Calculated properties

| crystal | space group | theory | result |
|---|---|---|---|
| Au3Cs3Tl | #12 | r2SCAN | electrons per atom (filled shells, Cs 5p) 5.9; band centre from the Fermi level (filled shells, Cs 5p) -10.35 eV; electrons per atom (filled shells, Au 5d) 9.9; band centre from the Fermi level (filled shells, Au 5d) -4.04 eV; electrons per atom (filled shells, Tl 6s) 1.8; band centre from the Fermi level (filled shells, Tl 6s) -6.36 eV |
| Eu2PbSnTe4 | #123 | r2SCAN+rVV10 | electrons per atom (filled shells, Sn 5s) 1.9; band centre from the valence band top (filled shells, Sn 5s) -6.67 eV; electrons per atom (filled shells, Sn 5p) 1.9; electrons per atom (filled shells, Te 5s) 1.7; band centre from the valence band top (filled shells, Te 5s) -11.67 eV; electrons per atom (filled shells, Te 5p) 4.5 |
| GePd9Zr2 | #123 | r2SCAN | electrons per atom (filled shells, Zr 4d) 2.8; band centre from the Fermi level (filled shells, Zr 4d) -3.52 eV; electrons per atom (filled shells, Pd 4d) 9.3; band centre from the Fermi level (filled shells, Pd 4d) -3.43 eV; electrons per atom (filled shells, Ge 4s) 1.5; band centre from the Fermi level (filled shells, Ge 4s) -8.88 eV |
| Au2U | #191 | r2SCAN | electrons per atom (filled shells, U 6d) 2.9; band centre from the Fermi level (filled shells, U 6d) -2.90 eV; electrons per atom (filled shells, U 5f) 2.9; band centre from the Fermi level (filled shells, U 5f) -0.84 eV; electrons per atom (filled shells, Au 5d) 9.5; band centre from the Fermi level (filled shells, Au 5d) -4.85 eV |
| BiLaPd | #194 | r2SCAN+rVV10 | electrons per atom (filled shells, La 5d) 2.0; band centre from the Fermi level (filled shells, La 5d) -2.83 eV; electrons per atom (filled shells, La 4f) 0.2; band centre from the Fermi level (filled shells, La 4f) -2.01 eV; electrons per atom (filled shells, Pd 4d) 9.4; band centre from the Fermi level (filled shells, Pd 4d) -3.32 eV |
| Ga5AlSn | P4/mmm | r2SCAN | electrons per atom (filled shells, Ga 4s) 1.2; band centre from the Fermi level (filled shells, Ga 4s) -5.45 eV; electrons per atom (filled shells, Ga 4p) 1.9; band centre from the Fermi level (filled shells, Ga 4p) -4.34 eV; electrons per atom (filled shells, Al 3p) 1.8; band centre from the Fermi level (filled shells, Al 3p) -5.00 eV |
| Co3Hf2Si4 | #60 | r2SCAN | electrons per atom (filled shells, Hf 5d) 3.3; band centre from the Fermi level (filled shells, Hf 5d) -3.10 eV; electrons per atom (filled shells, Co 3d) 8.0; band centre from the Fermi level (filled shells, Co 3d) -2.09 eV; electrons per atom (filled shells, Si 3p) 2.9; band centre from the Fermi level (filled shells, Si 3p) -4.37 eV |
| NiAs-type AsTi | #194 | r2SCAN | electrons per atom (filled shells, Ti 3d) 2.9; band centre from the Fermi level (filled shells, Ti 3d) -2.44 eV; electrons per atom (filled shells, As 4s) 1.6; band centre from the Fermi level (filled shells, As 4s) -11.57 eV; electrons per atom (filled shells, As 4p) 3.9; band centre from the Fermi level (filled shells, As 4p) -3.63 eV |
| Ga3Pt4Zn4 | #71 | r2SCAN | electrons per atom (filled shells, Pt 5d) 9.1; band centre from the Fermi level (filled shells, Pt 5d) -4.14 eV; electrons per atom (filled shells, Zn 3d) 10; band centre from the Fermi level (filled shells, Zn 3d) -7.67 eV; electrons per atom (filled shells, Ga 4s) 1.1; band centre from the Fermi level (filled shells, Ga 4s) -7.71 eV |
| Au3Cu8 | #12 | r2SCAN | electrons per atom (filled shells, Cu 3d) 9.8; band centre from the Fermi level (filled shells, Cu 3d) -2.71 eV; electrons per atom (filled shells, Au 5d) 9.7; band centre from the Fermi level (filled shells, Au 5d) -5.14 eV |
| Ge2IrRhY | #129 | r2SCAN | electrons per atom (filled shells, Ge 4s) 1.3; band centre from the Fermi level (filled shells, Ge 4s) -9.58 eV; electrons per atom (filled shells, Ge 4p) 2.8; band centre from the Fermi level (filled shells, Ge 4p) -3.97 eV |
| Al2La6Sn | #71 | r2SCAN | electrons per atom (filled shells, Sn 5s) 1.4; band centre from the Fermi level (filled shells, Sn 5s) -7.08 eV; electrons per atom (filled shells, Sn 5p) 3.0; band centre from the Fermi level (filled shells, Sn 5p) -1.78 eV |